DFT results

We ran harmonic transition-state theory on rev-vdW-DF2 on the reaction Ru(dmbd)(CO)* → Ru(dmbd)* + CO* on Al/Ru-terminated RuAl(110) (dmbd: 2,3-dimethylbutadiene) (remark: this method missed its lab check on barriers) and found that its log10 of the forward rate constant in s⁻¹ (200 °C) is 9.8, its log10 of the forward rate constant in s⁻¹ (300 °C) is 10.6, its log10 of the forward rate constant in s⁻¹ (400 °C) is 11.0 and its log10 of the backward rate constant in s⁻¹ (300 °C, per site at unit coverages) is 8.2.

When the reaction CH3OH* → CH3O* + H* on Ru(0001) precovered with 5.9 O per nm² (1.02 nm² cell) is calculated with harmonic transition-state theory on RPBE//rev-vdW-DF2, the log10 of the forward rate constant in s⁻¹ (200 °C) is 3.0, the log10 of the forward rate constant in s⁻¹ (300 °C) is 4.8, the log10 of the forward rate constant in s⁻¹ (400 °C) is 6.0 and the log10 of the backward rate constant in s⁻¹ (300 °C, per site at unit coverages) is 7.2.

When the reaction SiHCl3* → SiHCl2* + Cl* on Si-terminated PtSi(011) (axes b < a < c) precovered with 3.8 PF3 per nm² (supercell area of 1.58 nm²) is calculated with harmonic transition-state theory on RPBE//rev-vdW-DF2 (remark: the layer has a lower arrangement that the search missed; the barrier may be too high, as the path starts above the reactants' lowest state; the layer rearranges into a higher form than its reference, and a lower one may exist; the saddle is mainly another motion than the bond's breaking; may be too fast, as any rise to the separated fragments isn't counted; the reactant is unbound in this method, so this means little), the log10 of the forward rate constant in s⁻¹ (200 °C) is 0.3, the log10 of the forward rate constant in s⁻¹ (300 °C) is 2.3 and the log10 of the forward rate constant in s⁻¹ (400 °C) is 3.8.

We ran harmonic transition-state theory on RPBE//rev-vdW-DF2 on the reaction C2H6* → 2 CH3* on W(110) (remark: only an estimate, as no saddle converged; the reactant is unbound in this method, so this means little) and found that its log10 of the forward rate constant in s⁻¹ (200 °C) is -0.3, its log10 of the forward rate constant in s⁻¹ (300 °C) is 2.0 and its log10 of the forward rate constant in s⁻¹ (400 °C) is 3.7.

When the surface reaction Si$_{2}$H$_{6}$* → SiH$_{3}$SiH$_{2}$* + H* on silicon-terminated NiSi$_{2}$(111) precovered with 7.8 CO/nm² (supercell area of 1.15 nm²) is calculated with harmonic transition-state theory on rev-vdW-DF2 (remark: this method missed its lab check on clean surfaces' barriers; the surface itself rearranges; the layer rearranges into a lower form than its reference; the layer has a lower arrangement that the search missed; counts from the reactant's rearranged layer; the top may be too high, as its layer is in a higher form than the reactant's; the layer is metastable; only an estimate, as no saddle converged), the log10 of the forward rate constant in s⁻¹ (200 °C) is 6.1, the log10 of the forward rate constant in s⁻¹ (300 °C) is 7.1 and the log10 of the forward rate constant in s⁻¹ (400 °C) is 7.8.

When the formation of Ta(CH$_{3}$OH)(CH$_{3}$O)$_{4}$(NH$_{2}$)* from Ta(CH$_{3}$O)$_{5}$(NH$_{3}$)* on the N-terminated (10-11) facet of ε-phase TaN is calculated with harmonic transition-state theory on rev-vdW-DF2 (remark: this method missed its lab check on barriers; the barrier may be too low, as DFT didn't follow the whole path; a much lower path may exist), the log10 of the forward rate constant in s⁻¹ (200 °C) is -5.7, the log10 of the forward rate constant in s⁻¹ (300 °C) is -2.4, the log10 of the forward rate constant in s⁻¹ (400 °C) is -0.2 and the log10 of the backward rate constant in s⁻¹ (300 °C) is 2.4.

We ran harmonic transition-state theory on rev-vdW-DF2 on the reaction SiH3SiH2SiH2* → SiH3SiH2* + SiH2* on Sc/Si-terminated ScSi(010) (axes c < a < b) (remark: this method missed its lab check on barriers; an adsorbate has partly split) and found that its log10 of the forward rate constant in s⁻¹ (200 °C) is 6.3, its log10 of the forward rate constant in s⁻¹ (300 °C) is 7.5 and its log10 of the forward rate constant in s⁻¹ (400 °C) is 8.3.

When the reaction TiCpCl3* + Si* → TiCpCl2* + SiCl* on Si/Ti-terminated Ti5Si3(0001) is calculated with harmonic transition-state theory on optB88-vdW//rev-vdW-DF2 (remark: the same calculation in rev-vdW-DF2 missed its lab check on barriers; the program warned about an electronic state), the log10 of the forward rate constant in s⁻¹ (200 °C, per site at unit coverages) is -3.8, the log10 of the forward rate constant in s⁻¹ (300 °C, per site at unit coverages) is -1.0 and the log10 of the forward rate constant in s⁻¹ (400 °C, per site at unit coverages) is 1.0.

When the reaction Hf(N(CH3)2)4* → Hf(N(CH3)2)3* + N(CH3)2* on Si-terminated HfSi(210) (axes b < c < a) is calculated with harmonic transition-state theory on optB88-vdW//rev-vdW-DF2 (remark: the same calculation in rev-vdW-DF2 missed its lab check on barriers), the log10 of the forward rate constant in s⁻¹ (200 °C) is 8.4, the log10 of the forward rate constant in s⁻¹ (300 °C) is 9.3, the log10 of the forward rate constant in s⁻¹ (400 °C) is 9.8, the log10 of the backward rate constant in s⁻¹ (300 °C, per site at unit coverages) is 2.3 and the log10 of the reaction probability per collision from the gas (300 °C) is 0.0.

We ran harmonic transition-state theory on RPBE//rev-vdW-DF2 on loss of one I atom from adsorbed SiIN(CH$_{3}$)$_{2}$ to the surface, forming SiN(CH$_{3}$)$_{2}$* and I*, on Si-terminated Mo$_{5}$Si$_{3}$(110) and found that its log10 of the forward rate constant in s⁻¹ (200 °C) is 11.7, its log10 of the forward rate constant in s⁻¹ (300 °C) is 11.9, its log10 of the forward rate constant in s⁻¹ (400 °C) is 12.1 and its log10 of the backward rate constant in s⁻¹ (300 °C, per site at unit coverages) is 4.2.

We ran harmonic transition-state theory on r²SCAN+rVV10//rev-vdW-DF2 on CH$_{3}$CH(ads) → CH$_{3}$(ads) + CH(ads) on Al-terminated ZrAl3-type ZrAl$_{3}$(110) (remark: the same calculation in rev-vdW-DF2 missed its lab check on barriers) and found that its log10 of the forward rate constant in s⁻¹ (200 °C) is -5.9, its log10 of the forward rate constant in s⁻¹ (300 °C) is -2.5, its log10 of the forward rate constant in s⁻¹ (400 °C) is -0.2 and its log10 of the backward rate constant in s⁻¹ (300 °C, per site at unit coverages) is -3.8.

When the reaction AlH3(N(CH3)3)* → AlH3* + N(CH3)3* on Al-terminated θ-CuAl2(001) precovered with 2.2 hfac per nm² (1.83 nm² cell, hfac: hexafluoroacetylacetonate) is calculated with harmonic transition-state theory on RPBE//rev-vdW-DF2 (remark: the surface itself rearranges; the layer rearranges into a lower form than its reference; the layer has a lower arrangement that the search missed; counts from the reactant's rearranged layer; the search may have missed a lower arrangement of the layer; no saddle, and the path may rise further; may be too fast, as any rise to the separated fragments isn't counted), the log10 of the forward rate constant in s⁻¹ (200 °C) is 12.6, the log10 of the forward rate constant in s⁻¹ (300 °C) is 13.0 and the log10 of the forward rate constant in s⁻¹ (400 °C) is 13.1.

When the reaction Sc(MeCp)3* → Sc(cyclo[C(CH2)CHCHCHCH])(MeCp)2* + H* on Al/Sc-terminated Al3Sc(111) precovered with 15.3 Al per nm² (supercell area of 2.03 nm²) is calculated with harmonic transition-state theory on rev-vdW-DF2 (remark: this method missed its lab check on clean surfaces' barriers; the surface itself rearranges; may be too fast, as any rise to the separated fragments isn't counted), the log10 of the forward rate constant in s⁻¹ (200 °C) is 2.8, the log10 of the forward rate constant in s⁻¹ (300 °C) is 4.5, the log10 of the forward rate constant in s⁻¹ (400 °C) is 5.7 and the log10 of the reaction probability per collision from the gas (300 °C) is -2.1.

When dissociation of one (CH$_{3}$)$_{3}$CN ligand from adsorbed Mo((CH$_{3}$)$_{3}$CN)2(N(CH$_{3}$)$_{2}$)2, giving Mo((CH$_{3}$)$_{3}$CN)(N(CH$_{3}$)$_{2}$)2* and (CH$_{3}$)$_{3}$CN*, on Mo(110) at a CO precoverage of 9.1 nm⁻² (supercell area of 1.75 nm²) is calculated with harmonic transition-state theory on r²SCAN+rVV10//rev-vdW-DF2 (remark: the same calculation in rev-vdW-DF2 missed its lab check on clean surfaces' barriers; the barrier may be far too high, as the path may not begin at the reactant's lowest pose; the layer rearranges into a higher form than its reference, and a lower one may exist; only an estimate, as no saddle converged; may be too fast, as any rise to the separated fragments isn't counted), the log10 of the forward rate constant in s⁻¹ (200 °C) is -22.7, the log10 of the forward rate constant in s⁻¹ (300 °C) is -17.2, the log10 of the forward rate constant in s⁻¹ (400 °C) is -13.2 and the log10 of the reaction probability per collision from the gas (300 °C, if the layer doesn't block it) is -26.8.

We ran harmonic transition-state theory on optB88-vdW//rev-vdW-DF2 on the surface reaction Hf(NH)Cl$_{4}$(ads) → Hf(HCl)NCl$_{3}$(ads) on HfN(100) with Hf/N termination (remark: the same calculation in rev-vdW-DF2 missed its lab check on barriers; a lower path, on which other bonds change too, may exist; only an estimate, as no saddle converged) and found that its log10 of the forward rate constant in s⁻¹ (200 °C) is -23.5, its log10 of the forward rate constant in s⁻¹ (300 °C) is -16.8, its log10 of the forward rate constant in s⁻¹ (400 °C) is -12.1 and its log10 of the backward rate constant in s⁻¹ (300 °C) is 2.4.

We ran harmonic transition-state theory on RPBE//rev-vdW-DF2 on the reaction Si$_{3}$H$_{8}$* + I* -> SiH$_{3}$SiH$_{2}$SiH$_{2}$* + HI* on silicon-terminated TaSi$_{2}$(10-12) precovered with 6.5 I/nm² (supercell area of 1.53 nm²) (remark: the surface itself rearranges; an adsorbed state may be short-lived; it may split as it lands; the barrier may be too high, as the path starts above the reactants' lowest state; the layer rearranges into a higher form than its reference, and a lower one may exist; the search may have missed a lower arrangement of the layer; a lower path, on which other bonds change too, may exist) and found that its log10 of the forward rate constant in s⁻¹ (200 °C, per site at unit coverages) is -19.6, its log10 of the forward rate constant in s⁻¹ (300 °C, per site at unit coverages) is -14.2 and its log10 of the forward rate constant in s⁻¹ (400 °C, per site at unit coverages) is -10.5.

We ran harmonic transition-state theory on optB88-vdW//rev-vdW-DF2 on the reaction Si3H8* → SiH3SiH2SiH2* + H* on Si-terminated Mo3Si(110) precovered with 8.9 Cl per nm² (1.35 nm² cell) (remark: the same calculation in rev-vdW-DF2 missed its lab check on clean surfaces' barriers; the barrier may be too high, as the path starts above the reactants' lowest state; the saddle has no imaginary mode on a rigid slab; the layer rearranges into a higher form than its reference, and a lower one may exist; the barrier may be too low, as DFT didn't follow the whole path) and found that its log10 of the forward rate constant in s⁻¹ (200 °C) is -7.4, its log10 of the forward rate constant in s⁻¹ (300 °C) is -4.2, its log10 of the forward rate constant in s⁻¹ (400 °C) is -2.0 and its log10 of the reaction probability per collision from the gas (300 °C, if the layer doesn't block it) is -16.7.

When CH$_{2}$N* → CH$_{2}$* + N* on Pt(111) is calculated with harmonic transition-state theory on optB88-vdW//rev-vdW-DF2 (remark: the same calculation in rev-vdW-DF2 missed its lab check on barriers), the log10 of the forward rate constant in s⁻¹ (200 °C) is -4.7, the log10 of the forward rate constant in s⁻¹ (300 °C) is -1.6, the log10 of the forward rate constant in s⁻¹ (400 °C) is 0.7 and the log10 of the backward rate constant in s⁻¹ (300 °C, per site at unit coverages) is 0.4.

We ran harmonic transition-state theory on rev-vdW-DF2 on the surface reaction SiH$_{2}$I$_{2}$_ad → SiHI$_{2}$_ad + H_ad on Si-terminated WSi$_{2}$(112) (tetragonal phase) in the presence of 14.5 coadsorbed F per nm² (supercell area of 1.24 nm²) (remark: this method missed its lab check on clean surfaces' barriers; the surface itself rearranges; the layer rearranges into a lower form than its reference; the layer has a lower arrangement that the search missed; counts from the reactant's rearranged layer; may include a further rebuilding of the surface; only an estimate, as no saddle converged) and found that its log10 of the forward rate constant in s⁻¹ (200 °C) is -2.8, its log10 of the forward rate constant in s⁻¹ (300 °C) is 0.0 and its log10 of the forward rate constant in s⁻¹ (400 °C) is 1.9.

When the reaction (CH3)2NNH2* → CH3N(CH2)NH2* + H* on Rh(111) precovered with 6.0 Cl per nm² (1.01 nm² cell) is calculated with harmonic transition-state theory on r²SCAN+rVV10//rev-vdW-DF2 (remark: the same calculation in rev-vdW-DF2 missed its lab check on clean surfaces' barriers; the slab's lower magnetic state isn't used; may be too fast, as any rise to the separated fragments isn't counted), the log10 of the forward rate constant in s⁻¹ (200 °C) is 7.4, the log10 of the forward rate constant in s⁻¹ (300 °C) is 8.4 and the log10 of the forward rate constant in s⁻¹ (400 °C) is 9.1.

We ran harmonic transition-state theory on rev-vdW-DF2 on SiF$_{3}$CH$_{3}$(ads) → SiF$_{2}$CH$_{3}$(ads) + F(ads) on clean Si-terminated ZrSi$_{2}$(021), axes c < a < b (remark: this method missed its lab check on barriers; DFT didn't follow the whole path) and found that its log10 of the forward rate constant in s⁻¹ (200 °C) is 7.2, its log10 of the forward rate constant in s⁻¹ (300 °C) is 8.0, its log10 of the forward rate constant in s⁻¹ (400 °C) is 8.5, its log10 of the backward rate constant in s⁻¹ (300 °C, per site at unit coverages) is 2.8 and its log10 of the reaction probability per collision from the gas (300 °C) is -5.3.

When the reaction Ni(CH2CHCH2)(Cp)* → Ni(CH2CHCH2)* + (Cp)* on Ni-terminated δ-Ni2Si(100) (axes b < a < c) precovered with 5.7 CH3 per nm² (supercell area of 1.05 nm²) is calculated with harmonic transition-state theory on rev-vdW-DF2 (remark: this method missed its lab check on clean surfaces' barriers; the layer rearranges into a higher form than its reference, and a lower one may exist; no saddle, and the path may rise further; may be too fast, as any rise to the separated fragments isn't counted), the log10 of the forward rate constant in s⁻¹ (200 °C) is 4.9, the log10 of the forward rate constant in s⁻¹ (300 °C) is 6.2 and the log10 of the forward rate constant in s⁻¹ (400 °C) is 7.2.

We ran harmonic transition-state theory on r²SCAN+rVV10//rev-vdW-DF2 on the decomposition of surface-bound CH$_{3}$CH$_{2}$I to surface-bound CH$_{3}$CHI and H on Ir(111) with 4.8 coadsorbed I atoms per nm² (supercell area of 1.03 nm²) (remark: the same calculation in rev-vdW-DF2 missed its lab check on clean surfaces' barriers) and found that its log10 of the forward rate constant in s⁻¹ (200 °C) is 3.0, its log10 of the forward rate constant in s⁻¹ (300 °C) is 4.6, its log10 of the forward rate constant in s⁻¹ (400 °C) is 5.7 and its log10 of the reaction probability per collision from the gas (300 °C, if the layer doesn't block it) is -5.9.

When the reaction TiBr4* → TiBr3* + Br* on Si-terminated C49-TiSi2(021) (axes a < c < b) is calculated with harmonic transition-state theory on rev-vdW-DF2 (remark: this method missed its lab check on barriers; an adsorbed state has a lower form, perhaps behind a barrier; DFT didn't follow the whole path), the log10 of the forward rate constant in s⁻¹ (200 °C) is 11.7, the log10 of the forward rate constant in s⁻¹ (300 °C) is 11.8 and the log10 of the forward rate constant in s⁻¹ (400 °C) is 11.9.

We ran harmonic transition-state theory on r²SCAN+rVV10//rev-vdW-DF2 on the reaction AlI3* → AlI2* + I* on Al/Ni-terminated NiAl(110) precovered with 2.4 dmap per nm² (1.64 nm² cell, dmap: 1-dimethylamino-2-propoxide) (remark: the same calculation in rev-vdW-DF2 missed its lab check on clean surfaces' barriers; it may split as it lands; the layer has a lower arrangement that the search missed; the saddle has no imaginary mode on a rigid slab; may be too fast, as any rise to the separated fragments isn't counted) and found that its log10 of the forward rate constant in s⁻¹ (200 °C) is 7.9, its log10 of the forward rate constant in s⁻¹ (300 °C) is 8.7 and its log10 of the forward rate constant in s⁻¹ (400 °C) is 9.2.

We ran harmonic transition-state theory on optB88-vdW//rev-vdW-DF2 on the reaction H2O* + O* → 2 OH* on Ru/Si-terminated CsCl-type RuSi(110) precovered with 14.4 Si per nm² (supercell area of 0.97 nm²) (remark: the same calculation in rev-vdW-DF2 missed its lab check on clean surfaces' barriers; the surface itself rearranges) and found that its log10 of the forward rate constant in s⁻¹ (200 °C, per site at unit coverages) is 6.6, its log10 of the forward rate constant in s⁻¹ (300 °C, per site at unit coverages) is 7.1 and its log10 of the forward rate constant in s⁻¹ (400 °C, per site at unit coverages) is 7.5.

When the reaction Al(N(CH3)2)(EtCp)* → Al(N(CH3)2)* + (EtCp)* on Al/Co-terminated CoAl(110) is calculated with harmonic transition-state theory on optB88-vdW//rev-vdW-DF2 (remark: the same calculation in rev-vdW-DF2 missed its lab check on barriers; an adsorbate's ring lies on the surface, and has nearly left its metal; the program warned about an electronic state), the log10 of the forward rate constant in s⁻¹ (200 °C) is 10.8, the log10 of the forward rate constant in s⁻¹ (300 °C) is 11.4 and the log10 of the forward rate constant in s⁻¹ (400 °C) is 11.8.

When the formation of Mo(NH$_{3}$)(PF$_{3}$)$_{2}$* and P* from Mo(NH$_{3}$)P(PF$_{3}$)$_{2}$* on the Mo/N-terminated β-Mo$_{2}$N(001) slab is calculated with harmonic transition-state theory on rev-vdW-DF2 (remark: this method missed its lab check on barriers; only an estimate, as no saddle converged), the log10 of the forward rate constant in s⁻¹ (200 °C) is 10.0, the log10 of the forward rate constant in s⁻¹ (300 °C) is 10.4, the log10 of the forward rate constant in s⁻¹ (400 °C) is 10.7 and the log10 of the backward rate constant in s⁻¹ (300 °C, per site at unit coverages) is 11.6.

We ran harmonic transition-state theory on r²SCAN+rVV10//rev-vdW-DF2 on the reaction CHCHCHCC* → CHCHCH* + C2* on Al/Cu-terminated η2-CuAl(001) (axes b < c < a) (remark: the same calculation in rev-vdW-DF2 missed its lab check on barriers; the surface itself rearranges) and found that its log10 of the forward rate constant in s⁻¹ (200 °C) is 3.8, its log10 of the forward rate constant in s⁻¹ (300 °C) is 5.5, its log10 of the forward rate constant in s⁻¹ (400 °C) is 6.7 and its log10 of the backward rate constant in s⁻¹ (300 °C, per site at unit coverages) is 5.3.

We ran harmonic transition-state theory on rev-vdW-DF2 on the reaction SiH4* + I* → SiH3* + HI* on Si-terminated tetragonal MoSi2(112) precovered with 5.6 I per nm² (1.24 nm² cell) (remark: this method missed its lab check on clean surfaces' barriers; the surface itself rearranges; the layer rearranges into a higher form than its reference, and a lower one may exist; the search may have missed a lower arrangement of the layer) and found that its log10 of the forward rate constant in s⁻¹ (200 °C, per site at unit coverages) is -1.9, its log10 of the forward rate constant in s⁻¹ (300 °C, per site at unit coverages) is 0.5 and its log10 of the forward rate constant in s⁻¹ (400 °C, per site at unit coverages) is 2.3.

We ran harmonic transition-state theory on optB88-vdW//rev-vdW-DF2 on the reaction Si2Cl6* → 2 SiCl3* on Ni/Si-terminated NiSi(111) precovered with 1.9 dmap per nm² (1.54 nm² cell, dmap: 1-dimethylamino-2-propoxide) (remark: the same calculation in rev-vdW-DF2 missed its lab check on clean surfaces' barriers; the layer has a lower arrangement that the search missed; only an estimate, as no saddle converged; may be too fast, as any rise to the separated fragments isn't counted) and found that its log10 of the forward rate constant in s⁻¹ (200 °C) is 1.8, its log10 of the forward rate constant in s⁻¹ (300 °C) is 3.9, its log10 of the forward rate constant in s⁻¹ (400 °C) is 5.5 and its log10 of the reaction probability per collision from the gas (300 °C, if the layer doesn't block it) is -6.5.

When the reaction AlH3(N(CH3)3)* → AlH2(N(CH3)3)* + H* on Al-terminated Al3Ti(110) precovered with 7.1 CH3 per nm² (1.4 nm² cell) is calculated with harmonic transition-state theory on optB88-vdW//rev-vdW-DF2 (remark: the same calculation in rev-vdW-DF2 missed its lab check on clean surfaces' barriers; an adsorbed state may be short-lived; the layer has a lower arrangement that the search missed; the layer rearranges into a higher form than its reference, and a lower one may exist; the search may have missed a lower arrangement of the layer; the layer is metastable; may be too fast, as any rise to the separated fragments isn't counted), the log10 of the forward rate constant in s⁻¹ (200 °C) is 9.2, the log10 of the forward rate constant in s⁻¹ (300 °C) is 9.8 and the log10 of the forward rate constant in s⁻¹ (400 °C) is 10.3.